ZrO₂ in the tetragonal P42/nmc structure with Sr replacing 3.12% of the cations, charge-balanced by vacancies on 1.56% of the O sites, clamped to the polar phase's (001) plane at -1% biaxial strain, in its own lowest orientation, one quasi-random Zr31SrO63 cell by HSE06 on r2SCAN+rVV10 geometries (remark: not checked against measurements) -> E_HOMO − E_HOMO(polar Pca2_1 film), anion-aligned -0.05 eV, ΔEC relative to the polar Pca21 film (aligned at the anions) 0.35 eV
monoclinic HfO₂ (P21/c), clamped to the polar phase's (011) plane at -3% biaxial strain, in its own lowest orientation by HSE06 on r2SCAN+rVV10 geometries (remark: not checked against measurements) -> E_HOMO − E_HOMO(polar Pca2_1 film), anion-aligned -0.12 eV, ΔEC relative to the polar Pca21 film (aligned at the anions) -0.26 eV
Hf₀.₅Zr₀.₅O₂ in space group Pca2₁ (No. 29), clamped to the polar phase's (001) plane at 0% biaxial strain, in its own lowest orientation, one quasi-random Hf16Zr16O64 cell by HSE06 on r2SCAN+rVV10 geometries (remark: not checked against measurements) -> E_HOMO − E_HOMO(polar Pca2_1 film), anion-aligned 0.00 eV, ΔEC relative to the polar Pca21 film (aligned at the anions) 0.00 eV
Ti-doped antipolar orthorhombic Pbca ZrO₂ with 6.25% of the cation sites occupied by Ti, clamped to the polar phase's (001) plane at -3% biaxial strain, in its own lowest orientation, one quasi-random Zr30Ti2O64 cell by HSE06 on r2SCAN+rVV10 geometries (remark: not checked against measurements) -> E_HOMO − E_HOMO(polar Pca2_1 film), anion-aligned -0.19 eV, ΔEC relative to the polar Pca21 film (aligned at the anions) -0.23 eV
Hf₀.₅Zr₀.₅O₂ in the tetragonal P42/nmc structure with Y replacing 6.25% of the cations, charge-balanced by vacancies on 1.56% of the O sites, clamped to the polar phase's (001) plane at +3% biaxial strain, in its own lowest orientation, one quasi-random Hf15Zr15Y2O63 cell by HSE06 on r2SCAN+rVV10 geometries (remark: not checked against measurements; the tetragonal cell is distorted, and is tetragonal only on average) -> E_HOMO − E_HOMO(polar Pca2_1 film), anion-aligned -0.09 eV, ΔEC relative to the polar Pca21 film (aligned at the anions) 0.82 eV
Sc-doped polar orthorhombic ZrO₂ (Pca2₁) with Sc on 6.25% of cation sites and charge-compensating vacancies on 1.56% of O sites, clamped to the polar phase's (001) plane at -3% biaxial strain, in its own lowest orientation, one quasi-random Zr30Sc2O63 cell by HSE06 on r2SCAN+rVV10 geometries (remark: not checked against measurements) -> E_HOMO − E_HOMO(polar Pca2_1 film), anion-aligned -0.16 eV, ΔEC relative to the polar Pca21 film (aligned at the anions) -0.09 eV
Ti-doped t-Hf₀.₅Zr₀.₅O₂ (P42/nmc, 6.25% Ti on cation sites), clamped to the polar phase's (001) plane at -2% biaxial strain, in its own lowest orientation, one quasi-random Hf15Zr15Ti2O64 cell by HSE06 on r2SCAN+rVV10 geometries (remark: not checked against measurements) -> E_HOMO − E_HOMO(polar Pca2_1 film), anion-aligned -0.11 eV, ΔEC relative to the polar Pca21 film (aligned at the anions) 0.27 eV
ZrO₂ in the tetragonal P42/nmc structure with Mg replacing 3.12% of the cations, charge-balanced by vacancies on 1.56% of the O sites, clamped to the polar phase's (111) plane at -1% biaxial strain, in its own lowest orientation, one quasi-random Zr31MgO63 cell by HSE06 on r2SCAN+rVV10 geometries (remark: not checked against measurements) -> E_HOMO − E_HOMO(polar Pca2_1 film), anion-aligned -0.13 eV, ΔEC relative to the polar Pca21 film (aligned at the anions) 0.36 eV
Mg-doped polar orthorhombic HfO₂ (Pca2₁) with Mg on 3.12% of cation sites and charge-compensating vacancies on 1.56% of O sites, clamped to the polar phase's (001) plane at 0% biaxial strain, in its own lowest orientation, one quasi-random Hf31MgO63 cell by HSE06 on r2SCAN+rVV10 geometries (remark: not checked against measurements) -> E_HOMO − E_HOMO(polar Pca2_1 film), anion-aligned 0.00 eV, ΔEC relative to the polar Pca21 film (aligned at the anions) 0.00 eV
tetragonal (P42/nmc) HfO2 with Sr on 3.12% of the cation sites and compensating vacancies on 1.56% of the O sites, clamped to the polar phase's (111) plane at +3% biaxial strain, in its own lowest orientation, one quasi-random Hf31SrO63 cell by HSE06 on r2SCAN+rVV10 geometries (remark: not checked against measurements; the tetragonal cell is distorted, and is tetragonal only on average) -> E_HOMO − E_HOMO(polar Pca2_1 film), anion-aligned 0.03 eV, ΔEC relative to the polar Pca21 film (aligned at the anions) 0.49 eV
Ba-doped polar orthorhombic HfO₂ (Pca2₁) with Ba on 3.12% of cation sites and charge-compensating vacancies on 1.56% of O sites, clamped to the polar phase's (111) plane at -2% biaxial strain, in its own lowest orientation, one quasi-random Hf31BaO63 cell by HSE06 on r2SCAN+rVV10 geometries (remark: not checked against measurements) -> E_HOMO − E_HOMO(polar Pca2_1 film), anion-aligned 0.00 eV, ΔEC relative to the polar Pca21 film (aligned at the anions) 0.00 eV
polar orthorhombic (Pca21) Hf₀.₅Zr₀.₅O₂ with Ce on 6.25% of the cation sites, clamped to the polar phase's (111) plane at +2% biaxial strain, in its own lowest orientation, one quasi-random Hf15Zr15Ce2O64 cell by HSE06 on r2SCAN+rVV10 geometries (remark: not checked against measurements) -> E_HOMO − E_HOMO(polar Pca2_1 film), anion-aligned 0.00 eV, ΔEC relative to the polar Pca21 film (aligned at the anions) 0.00 eV
antipolar orthorhombic (Pbca) ZrO2 with Ca on 3.12% of the cation sites and compensating vacancies on 1.56% of the O sites, clamped to the polar phase's (111) plane at -2% biaxial strain, in its own lowest orientation, one quasi-random Zr31CaO63 cell by HSE06 on r2SCAN+rVV10 geometries (remark: not checked against measurements) -> E_HOMO − E_HOMO(polar Pca2_1 film), anion-aligned -0.13 eV, ΔEC relative to the polar Pca21 film (aligned at the anions) 0.04 eV